Q: What does r²SCAN give for yttrium nickel oxide (Y2Ni2O7) (#227) (species: CO2)?
A: The energy release (−ΔE) on reactive uptake of CO2 is 0.95 eV per molecule and the CO2 uptake by weight in the first reaction step is 10.8 %.